Simulation summary

According to TASK on r2SCAN geometries, the monoclinic β polymorph of Ga2O3 (C2/m) with Ga-site Ce doping (site fraction 4.17%, dopant density 1.6×10²¹/cm³) (periodic neutral impurity centers of C1h symmetry, 6 O in the first coordination shell, pristine r2SCAN lattice vectors, non-SOC calculation) (remark: not checked against measurements; dopant states pin the Fermi level, so the carrier count is an estimate) has a mean energy of the third-lowest majority-spin Ce f level in the conduction band (above the valence band edge) of 5.69 eV, a bottom of the third-lowest majority-spin Ce f level in the conduction band (above the valence band edge) of 5.50 eV, a top of the third-lowest majority-spin Ce f level in the conduction band (above the valence band edge) of 5.90 eV, a filling of the third-lowest majority-spin Ce f level in the conduction band of 0.0 % and a share on Ce of the third-lowest majority-spin Ce f level in the conduction band of 94 %.

At the TASK on r2SCAN geometries level, InGaZnO4 (space group R3m) doped with 3.1×10²¹ cm⁻³ Ce on 25% of the In sites (non-SOC calculation, crystal with distinct Ga and Zn layers, ordered array of charge-neutral dopants, undoped lattice constants from r2SCAN) (remark: not checked against measurements; dopant states pin the Fermi level, so the carrier count is an estimate) shows a mean energy of the third-lowest majority-spin Ce f level in the conduction band (above the valence band edge) of 4.76 eV, a bottom of the third-lowest majority-spin Ce f level in the conduction band (above the valence band edge) of 4.58 eV, a top of the third-lowest majority-spin Ce f level in the conduction band (above the valence band edge) of 4.91 eV, a filling of the third-lowest majority-spin Ce f level in the conduction band of 0.0 % and a share on Ce of the third-lowest majority-spin Ce f level in the conduction band of 96 %.